Computed values

tetragonal MgLuIn3Tl3 (P-4m2, tetragonal) | PBEsol | crystal density 9.740 g cm⁻³ | average nearest-neighbor distance 3.210 angstrom | cell length a 4.540 angstrom | c 9.567 angstrom | avg. NN distance at the Tl site (12 neighbors) 3.274 angstrom
orthorhombic WAg (Cmmm, orthorhombic) | PBEsol | crystal density 15.12 g cm⁻³ | average nearest-neighbor distance 2.652 angstrom | cell length a 3.201 angstrom | lattice constant b 4.230 angstrom | c 4.730 angstrom | avg. NN distance at the Ag site (14 neighbors) 2.938 angstrom
PrHg2 (P6/mmm) | PBE (remark: not the ground state) | crystal density 11.43 g cm⁻³ | average nearest-neighbor distance 3.089 angstrom | cell length a 5.063 angstrom | c 3.548 angstrom | avg. NN distance at the Pr site (14 neighbors) 3.438 angstrom
ZrSSe (P63mc) | PBE+D3(BJ) | crystal density 4.878 g cm⁻³ | average nearest-neighbor distance 2.614 angstrom | cell length a 3.604 angstrom | avg. NN distance at the Zr site (6 neighbors) 2.640 angstrom